formula	symmetry	system	theory	remark	result
m-zirconia	-	point defect Os<sub>Zr</sub>, charge -1, spin 1/2, about C1 symmetry, nucleus: O with 3 Zr at 2.14 to 2.29 Å and 1 Os at 2.21 Å, 2.21 Å from the atom with the most spin	PBEsol on HSE06 geometries	-	¹⁷O A<sub>iso</sub> -4.76 MHz; uniaxial hyperfine constant b of the oxygen-17 nucleus (A∥ = a + 2b) -2.61 MHz; quadrupolar coupling constant χ of oxygen-17 -2.61 MHz; Voronoi spin population of the atom 0.020 electrons
alpha-Al2O3	R-3c	Ca on Al's site next to F on O's site, in its lowest form at each charge	HSE06 hybrid DFT	not checked against measurements	defect level E(0/-2) − E<sub>v</sub>, hydrostatic strain with ΔV/V₀ = -1.5% 7.731 eV; defect level E(0/-2) − E<sub>v</sub>, hydrostatic strain with ΔV/V₀ = +1.5% 7.602 eV; CTL (0/-2) referenced to the valence band edge, -2% in-plane biaxial strain on (001) 7.764 eV; CTL (0/-2) referenced to the valence band edge, +2% in-plane biaxial strain on (001) 7.273 eV; defect level E(0/-2) − E<sub>v</sub> in the most stable orientation, uniaxially stressed along [100] to -1% strain 7.689 eV; defect level E(0/-2) − E<sub>v</sub> in the most stable orientation, uniaxially stressed along [100] to +1% strain 7.598 eV
carbon	#227	C<sub>i</sub>-S<sub>C</sub>, charge +2, atom: S with 5 C at 1.67 to 1.76 Å, part of the defect	PBEsol ΔSCF on r2SCAN geometries	such values missed their lab check, which had only other elements; one k-point can split like atoms by about 0.3 eV	ΔE<sub>B</sub>(S 2p) relative to S_C (q = +2) -0.96 eV
β-silicon nitride	-	Mg<sub>Si</sub>-Hf<sub>Si</sub>, charge -2, atom: Mg with 4 N at 1.92 to 1.98 Å, part of the defect	PBEsol ΔSCF on r2SCAN geometries	such values missed their lab check, which had only other elements; the frozen core may make Mg's shifts 10 to 20% too large	ΔE<sub>B</sub>(Mg 2p) relative to Mg_Si (q = -2) 0.14 eV
gaseous GaMe(NHMe)	-	name: methyl(methylamido)gallium	binary-encounter-Bethe (BEB) theory on G0W0 levels//ωB97X-D3(BJ)	not checked against measurements	electron energy at the peak of the ionisation cross section 72 eV
HCOOH* → HCOO* + H* on Ru(0001) precovered with 1.3 hfac nm⁻²	-	1.59 nm² cell, hfac: hexafluoroacetylacetonate	RPBE//rev-vdW-DF2	not checked against measurements; an adsorbed state may be short-lived	reaction energy E<sub>rxn</sub>, non-interacting separate adsorbates -0.67 eV
the reactant complex of the gas-phase oxidative addition Rh(acac)(cod) + CH3OH → RhH(CH3O)(acac)(cod)	-	singlet; acac: acetylacetonate, cod: 1,5-cyclooctadiene	PW6B95-D3(BJ)//ωB97X-D3(BJ)	not checked against measurements	relative enthalpy ΔH at 298 K (isolated reactants taken as zero) -26.1 kJ mol⁻¹
HCOOH(ads) → HCO(ads) + OH(ads) on Cp-precovered Mo(110) (2.3 (Cp) per nm²)	-	simulation cell of 1.75 nm² in the surface plane	harmonic transition-state theory on RPBE//rev-vdW-DF2	any barrier to entering the layer is left out	log₁₀ of the reaction probability per gas-surface collision at 300 °C, without blocking by the layer -3.0
silicon-I	-	Se<sub>Si</sub>-Au<sub>Si</sub>, charge 0, spin 1/2, about Cs symmetry, nucleus: Si with 3 Si at 2.32 to 2.36 Å and 1 Au at 2.37 Å, 2.37 Å from the atom with the most spin, mean of 2 alike	HSE06 hybrid DFT	sensitive to the k-mesh; the isotropic part lacks core polarization	eigenvalue of A(²⁹Si) closest to zero -88.8 MHz; intermediate-magnitude principal value of the ²⁹Si hyperfine tensor -90.4 MHz; largest-magnitude principal value of the ²⁹Si hyperfine tensor -156 MHz
CdF2(111)	-	reaction Cd(NMe2)* + F* → Cd vacancy + CdF(NMe2)(g) at a top Cd atom (originally bonded to 7 F), 1.50 nm² cell	rev-vdW-DF2//r2SCAN+rVV10	not checked against measurements; a state may be metastable	etch product desorption energy 3.42 eV
Si-doped AlAs (F-43m, 6.25% of As sites substituted, 1.4×10²¹ cm⁻³)	-	periodically repeated neutral dopants, lattice constants fixed at the undoped r2SCAN values, no SOC	LAK on r2SCAN geometries	not checked against measurements	spectral weight of the band crossing E<sub>F</sub> after unfolding 65 %; Si-projected weight of the band at E<sub>F</sub> 16 %; percentage contribution of the replaced atom to the undoped band at the Fermi level 5.1 %
RuO2	P42/mnm	P trapped at a vacancy of Ru, P next to 6 O, including the vacancy's formation, P taken from PH3 with release of H2, removed Ru referred to the pure element	PBEsol on rescaled r2SCAN geometries	not checked against measurements; run without spin, though r2SCAN would give the crystal moments	energy of solution ΔE<sub>sol</sub> (ZPE not included) -2.05 eV; impurity solution energy after r2SCAN zero-point correction -2.21 eV
clean Cu(111)	-	surface Cu atom (bonded to H and 9 Cu; 0.1 Å above the adsorbate-free surface's top heavy atom; one of 3 alike) beside the adsorbed product of the step B2H6 → H* + B2H5* (B2H6 dissociates at its B-H bond), adsorbate coverage of 1.14 per nm²	r2SCAN ΔSCF on r2SCAN+rVV10 geometries	its lab check passed, but had no case like this; the product may have lower forms	BE(Cu 2p3/2) relative to the Fermi edge with single-line experimental calibration 932.68 eV; ΔE<sub>B</sub>(Cu 2p3/2) relative to the substrate line -0.12 eV; initial-state contribution to the Cu 2p3/2 core-level shift relative to the substrate peak -0.16 eV; relaxation contribution to the Cu 2p3/2 chemical shift with respect to the substrate peak 0.04 eV
low-cristobalite SiO<sub>2</sub>(101) with 4.9 single silanol groups per square nanometre	-	reaction O-BMe2* + O3 → O-BMe(OOOMe)* (oxidant's insertion; following O-H* + BMe3 → O-BMe2* + CH4; the grafted B is bonded to one O of the surface), 1.63 nm² slab cell	r2SCAN+rVV10	other bonds change too	B-O bond length of the newly formed bond in the product 1.38 Å; C-O bond length of the newly formed bond in the product 1.43 Å
adsorbed SiH<sub>3</sub>N(CH<sub>3</sub>)<sub>2</sub> → adsorbed SiH<sub>2</sub>N(CH<sub>3</sub>)<sub>2</sub> + adsorbed H on Ni/Si-terminated NiSi(111) bearing 0.6 iPr-dad ligands per nm²	-	1.54 nm² cell, iPr-dad: 1,4-diisopropyl-1,4-diazabutadiene	RPBE//rev-vdW-DF2	an adsorbed state may be short-lived	transition-state energy relative to the adsorbed reactant 0.07 eV
rutile germanium dioxide	-	point defect Ir<sub>Ge</sub>, charge +1, spin 1, about D2h symmetry, nucleus: O with 2 Ge at 1.89 to 1.95 Å and 1 Ir at 1.93 Å, 1.93 Å from the atom with the most spin, mean of 4 alike	r2SCAN on HSE06 geometries	-	quadrupolar coupling constant χ of oxygen-17 5.77 MHz; Voronoi spin population of the atom 0.138 electrons